Computed values

Crystal  Symmetry  Method  Calculated band gap [eV]
Sc4AuCu2Zn  R-3m, No. 166  rMS-RPBEl  0.00